Simulation summary

r2SCAN+rVV10 predicts that ordered CaSe₀.₇₅S₀.₂₅ in P2/c, #13 has a number of 4p electrons per selenium atom in filled states of 5.4, a selenium 4p band centre (filled states only, valence band top at zero) of -1.50 eV, a number of 3p electrons per sulfur atom in filled states of 5.4 and a sulfur 3p band centre (filled states only, valence band top at zero) of -1.77 eV.
r2SCAN gives PtRhFe₂ in Pmmm, #47 a total magnetic moment per atom of 0.00 Bohr magnetons per atom.
r2SCAN predicts that Hf3TaRu2 in P4/mmm has a V/N of 17.9 Å^3/atom.
r2SCAN+rVV10 gives Sn2Sb2Se5 in P-3m1 a DOS effective mass m_d* of the conduction band of 0.24 mₑ, an effective density of states in the conduction band at 300 K of 3e+18 cm⁻³, an E_CB2 − E_CB1 of 0.63 eV, an effective mass of a hole (m*_h) of 0.26 mₑ, a hole DOS effective mass of 0.95 mₑ and a VB effective density of states at 300 K of 2.3e+19 cm⁻³.
r2SCAN gives Sn₃Rh₄NiLa₂ in P-4m2, #115 a number of 5d electrons per lanthanum atom in filled states of 2.0, an E_F-referenced center of mass of the occupied La 5d partial DOS of -2.41 eV, a number of 4f electrons per lanthanum atom in filled states of 0.2, an E_F-referenced center of mass of the occupied La 4f partial DOS of -1.73 eV, a number of 3d electrons per nickel atom in filled states of 8.8 and an E_F-referenced center of mass of the occupied Ni 3d partial DOS of -1.50 eV.
r2SCAN+rVV10 predicts that CaN₂I₂ in C2/m, #12 has a V/N of 33.8 Å^3/atom.
r2SCAN+U predicts that ULiRbCl₅ in C2/c, #15 has a V/N of 32.5 Å^3/atom.
r2SCAN+rVV10 predicts that C₂₆H₂₀N₂O₄S₄ in P-1, #2 has a number of 2p electrons per carbon atom in filled states of 2.6, a carbon 2p band centre (filled states only, valence band top at zero) of -5.59 eV, a number of 1s electrons per hydrogen atom in filled states of 0.7, a hydrogen 1s band centre (filled states only, valence band top at zero) of -5.77 eV, a number of 2p electrons per oxygen atom in filled states of 4.6 and an oxygen 2p band centre (filled states only, valence band top at zero) of -4.30 eV.
r2SCAN predicts that Pt₂Pd₅Ni in I4/mmm, #139 has an energy above the convex hull of 44 meV/atom, a cohesive energy (E_coh) of 4.58 eV/atom, a density ρ of 13.92 g/cm³, a formation energy per atom including spin-orbit coupling of -0.018 eV/atom and a DOS(E_F) (with SOC) of 1.12 per eV per atom.
r2SCAN gives CrVAs₄ in Cm, #8 (remark: metallic, and in good metals electrons carry most of the heat) a bulk-to-shear modulus ratio of 1.15, a speed of longitudinal sound waves of 5.45 km s⁻¹, a transverse acoustic velocity of 3.46 km s⁻¹, an average speed of sound of 3.80 km s⁻¹, a Θ_D of 448 K and a κ_L,min of 1.1 W m-1 K-1.
r2SCAN+rVV10 shifted to the HSE06 gap gives GaCuTe₄Cl₄ in P2₁/c, #14 a zero-frequency electronic refractive index of 2.71, an optical dielectric constant of 7.36, a n at 589 nm of 3.15, a double refraction at long wavelengths of 0.722, an optical birefringence at 589 nm of 1.332 and an absorption threshold for vertical transitions at α = 1 μm⁻¹ of 1.78 eV.
r2SCAN gives Rh₃ZrY₄ in I4/mcm, #140 a μ_Zr of 0.09 Bohr magnetons.
r2SCAN gives FePt6Zn in P4/mmm a color coordinate L* of 86, a redness (a*) of 0.00, a b* coordinate in CIELAB colour space of 2 and a C* of 2.
r2SCAN+rVV10 predicts that RbMnThS4 in P-1 has a calculated band gap of 0.44 eV.
r2SCAN+rVV10 predicts that RaAtF in P4/nmm has a V/N of 32.1 Å^3/atom.
r2SCAN shifted to the HSE06 gap gives RaReO4 in I41/a a zero-frequency electronic refractive index of 1.96, an optical dielectric constant of 3.84, a n at 589 nm of 2.14, a double refraction at long wavelengths of 0.116, an optical birefringence at 589 nm of 0.094 and an absorption threshold for vertical transitions at α = 1 μm⁻¹ of 2.18 eV.